First-principles data

tetragonal GeS<sub>2</sub> (#122); PBEsol; elastic constant C<sub>13</sub>: 23.25 GPa; elastic constant C<sub>33</sub>: 41.09 GPa; elastic constant C<sub>44</sub>: 25.48 GPa; polycrystalline Poisson's ratio ν (Hill average): 0.230; longitudinal acoustic velocity (polycrystalline average): 3.538 km s⁻¹; polycrystalline transverse sound velocity: 2.095 km s⁻¹
WSiC<sub>2</sub> (#160); PBEsol; elastic constant C<sub>13</sub>: 126.3 GPa; elastic constant C<sub>33</sub>: 461.1 GPa; elastic constant C<sub>44</sub>: 80.17 GPa; isotropically averaged Drude plasma energy: 3.598 eV; bare in-plane plasma frequency ω<sub>p</sub>,ab: 3.893 eV; free-carrier plasma energy in the c direction: 2.919 eV
YScInN<sub>3</sub> (#107); PBEsol; elastic constant C<sub>13</sub>: 121.3 GPa; elastic constant C<sub>33</sub>: 276.2 GPa; elastic constant C<sub>44</sub>: 116.7 GPa; polycrystalline Poisson's ratio ν (Hill average): 0.242; longitudinal acoustic velocity (polycrystalline average): 7.194 km s⁻¹; polycrystalline transverse sound velocity: 4.195 km s⁻¹
Cu2RhPt (P4mm); PBEsol; elastic constant C<sub>13</sub>: 192.0 GPa; elastic constant C<sub>33</sub>: 239.2 GPa; elastic constant C<sub>44</sub>: 124.7 GPa; isotropically averaged Drude plasma energy: 5.495 eV; bare in-plane plasma frequency ω<sub>p</sub>,ab: 5.903 eV; free-carrier plasma energy in the c direction: 4.572 eV
TiAgAl<sub>2</sub> (#123); r2SCAN; elastic constant C<sub>13</sub>: 89.97 GPa; elastic constant C<sub>33</sub>: 167.2 GPa; elastic constant C<sub>44</sub>: 82.76 GPa; isotropically averaged Drude plasma energy: 4.510 eV; bare in-plane plasma frequency ω<sub>p</sub>,ab: 4.128 eV; free-carrier plasma energy in the c direction: 5.191 eV
HgBeS<sub>2</sub> (#160); PBEsol; elastic constant C<sub>13</sub>: 52.96 GPa; elastic constant C<sub>33</sub>: 169.9 GPa; elastic constant C<sub>44</sub>: 29.91 GPa; polycrystalline Poisson's ratio ν (Hill average): 0.320; longitudinal acoustic velocity (polycrystalline average): 4.290 km s⁻¹; polycrystalline transverse sound velocity: 2.208 km s⁻¹
AlB2-type NbB<sub>2</sub> (#191), 8 GPa; PBEsol; elastic constant C<sub>13</sub>: 221.7 GPa; elastic constant C<sub>33</sub>: 508.9 GPa; elastic constant C<sub>44</sub>: 263.1 GPa; polycrystalline Poisson's ratio ν (Hill average): 0.213; longitudinal acoustic velocity (polycrystalline average): 9.541 km s⁻¹; polycrystalline transverse sound velocity: 5.759 km s⁻¹
TaMo<sub>2</sub> (#164); r2SCAN; elastic constant C<sub>13</sub>: 201.6 GPa; elastic constant C<sub>33</sub>: 330.3 GPa; elastic constant C<sub>44</sub>: 119.0 GPa; isotropically averaged Drude plasma energy: 7.404 eV; bare in-plane plasma frequency ω<sub>p</sub>,ab: 7.256 eV; free-carrier plasma energy in the c direction: 7.691 eV
Li<sub>2</sub>CN<sub>2</sub> (#139), ε<sub>biax</sub> = -3% in the (001) plane; PBEsol; elastic constant C<sub>13</sub>: 49.56 GPa; elastic constant C<sub>33</sub>: 171.9 GPa; elastic constant C<sub>44</sub>: 5.61 GPa; E<sub>strained</sub> − E<sub>unstrained</sub>: 4.971 meV/atom; direction-averaged in-plane stress σ<sub>ip</sub> (positive for tension): -2.241 GPa; polycrystalline Poisson's ratio ν (Hill average): 0.382
NiAgCu<sub>2</sub> (#123); PBEsol; elastic constant C<sub>13</sub>: 151.8 GPa; elastic constant C<sub>33</sub>: 195.1 GPa; elastic constant C<sub>44</sub>: 89.49 GPa; isotropically averaged Drude plasma energy: 5.926 eV; bare in-plane plasma frequency ω<sub>p</sub>,ab: 5.793 eV; free-carrier plasma energy in the c direction: 6.182 eV
MgCu<sub>2</sub> (#191), using the LaCu<sub>2</sub> cell parameters; PBEsol; elastic constant C<sub>13</sub>: 6.15 GPa; elastic constant C<sub>33</sub>: 5.37 GPa; elastic constant C<sub>44</sub>: 9.18 GPa; isotropically averaged Drude plasma energy: 7.468 eV; bare in-plane plasma frequency ω<sub>p</sub>,ab: 8.014 eV; free-carrier plasma energy in the c direction: 6.231 eV
MoTaW2 (P4/mmm); PBEsol; elastic constant C<sub>13</sub>: 182.1 GPa; elastic constant C<sub>33</sub>: 486.3 GPa; elastic constant C<sub>44</sub>: 114.2 GPa; isotropically averaged Drude plasma energy: 6.997 eV; bare in-plane plasma frequency ω<sub>p</sub>,ab: 6.953 eV; free-carrier plasma energy in the c direction: 7.083 eV